Simulation summary

[rev-vdW-DF2] SiHOC(CH3)(CHC(CH3)(O)) adsorption on Ni/Si-terminated NiSi(111): net Bader charge on the adsorbate = -1.16 e, work function change on adsorption (one adsorbate per 1.16 nm²) = -0.39 eV, highest harmonic wavenumber of the adsorbate = 3080 cm-1
[r2SCAN] low-density a-InGaZnO4 model with ρ = 4.75 g·cm⁻³, O atom (bonded to 3 In and 1 Ga; to 3 In without the defect; 3.57 Å from the defect) at interstitial H (charge -1; as a hydroxyl; nearest metals Zn at 2.5 Å, In at 2.9 Å, Ga at 3.3 Å, Ga at 3.4 Å and Zn at 3.6 Å) (remark: not checked against measurements; a learned potential made the glass; it may ionize in a larger cell; metals trap two of the electrons, and in HSE06 such forms are almost never as stable as charge +1; without the cell's charged background, about 0.2 eV higher per unit of positive charge; with the core hole its sign may differ): initial-state O 1s binding-energy shift (relative to its element's mean in the defect-free film) = -0.53 eV, initial-state O 1s binding-energy shift (relative to the same atom without the defect) = -0.36 eV
[HSE06 on r2SCAN+rVV10 geometries] Ge-alloyed polar Pca2₁ Hf0.5Zr0.5O2 with Ge on 6.25% of cation sites, (001) film at 0% biaxial strain, one quasi-random Hf15Zr15Ge2O64 cell, uniform polarization reversal with oxygen crossing the cation planes, through Pbcm (remark: not checked against measurements): switching barrier = 203.3 meV per formula unit
[rev-vdW-DF2//r2SCAN+rVV10] NiCl2 (10-14) surface, reaction Ni* + 2 Cl* + 2 C2H6(g) → Ni vacancy + Ni(C2H5)2(g) + 2 HCl(g) at a top Ni atom (originally bonded to 5 Cl), 1.44 nm² cell (remark: r2SCAN+rVV10 missed its lab check on which materials etch; its electronic state is in doubt): overall reaction energy per atom removed = 5.13 eV
[ωB97M-V/SMD//B3LYP-D4] aqueous cleavage of the Si-O bond of Si(CH=CH2)(OH)2-OSiH3 (a cluster model of a low-k film or a silane's monolayer) by HF, 3 further explicit waters, etchant at 1 mol/L, associative path (remark: this method missed its lab check; the change with temperature is unreliable): Gibbs energy barrier at 80 °C (largest rise from the reactants or any minimum reached first) = 64.4 kJ/mol, log10 of the Eyring rate per bond in s⁻¹ (80 °C, 1 mol/L of etchant) = 3.3
[r2SCAN+rVV10//rev-vdW-DF2] CH3N(ads) on Al3Ta(110) with Al termination (remark: the same calculation in rev-vdW-DF2 missed its lab check): formation energy (against CH4(g), NH3(g) and H2(g)) = 0.13 eV
[r2SCAN + T-matrix and Boltzmann transport] zinc-blende boron arsenide, point defect Zr_B, charge +1, Zr relaxed off the site, no free-carrier scattering, 1e20 defects/cm³ (remark: this method missed its lab check on dopants that give free carriers): mean phonon-defect scattering rate (1.5 THz) = 1.1 ns⁻¹, mean phonon-defect scattering rate (2 THz) = 4.5 ns⁻¹, mean phonon-defect scattering rate (3 THz) = 110 ns⁻¹, mean phonon-defect scattering rate (4 THz) = 150 ns⁻¹, mean phonon-defect scattering rate (6 THz) = 95 ns⁻¹, mean phonon-defect scattering rate (8 THz) = 98 ns⁻¹
[rev-vdW-DF2] cleavage of chlorine from surface-bound Al(CH3)Cl, with Al(CH3) and Cl both staying adsorbed, on Al3Ti(110) terminated by aluminum (remark: this method puts whole depositions too far uphill): reaction energy (each species adsorbed separately) = 0.25 eV
[r2SCAN+rVV10] bare Mo(110), reaction Mo(MeCp)(CO)2(NO) → O* + C8H7MoNO2* (Mo(MeCp)(CO)2(NO) = dicarbonyl(methylcyclopentadienyl)(nitrosyl)molybdenum) at a full inhibitor layer of bis(dimethylamino)dimethylsilane (bound by SiMe2(NMe2)2 → SiC6H17N2* + ½ H2; 2.0 per nm²), 1.54 nm² cell (remark: not checked against measurements; a spectator ligand has slipped on or left its metal; the inhibitors move aside, over an unknown barrier): reaction energy (from the separated reactants to the adsorbed products) = -3.31 eV
[r2SCAN+rVV10] freestanding (011)-oriented monoclinic Hf0.5Zr0.5O2 (P21/c) thin film with a thickness of 8 cation layers, Hf and Zr in alternate planes, with 1 H2O taken up on each face per 38 Å² cell (remark: not checked against measurements): mean cation Bader charge in cation layer 1 (counted from the surface, mean of both faces) = 2.65 e, mean cation Bader charge in cation layer 2 (counted from the surface, mean of both faces) = 2.66 e, mean cation Bader charge in cation layer 3 (counted from the surface, mean of both faces) = 2.66 e, mean cation Bader charge in cation layer 4 (counted from the surface, mean of both faces) = 2.66 e
[r2SCAN+rVV10] InMe3 adsorbed on fluorinated bixbyite In2O3(111), with 3.4 bridging F per nm², coverage 0.56 per nm², reacted: split into InC2H6 (on F and O) and CH3 (on O), 1 In-C bond opened (remark: not checked against measurements; electrons probably enter the slab's conduction band, so it's sensitive to the cell and method; other products may be lower): reactive adsorption energy from the gas (negative if exothermic) = -1.80 eV
[scalar-relativistic MP2] free pair of neutral chromium and zinc atoms, lowest electronic state found, relative to the separate atoms (remark: not checked against measurements): interaction energy (0.6 Å apart) = 625.5 eV, interaction energy (0.7 Å apart) = 358.7 eV, interaction energy (0.8 Å apart) = 218.9 eV, interaction energy (0.9 Å apart) = 137.7 eV, interaction energy (1 Å apart) = 88.01 eV, interaction energy (1.1 Å apart) = 57.21 eV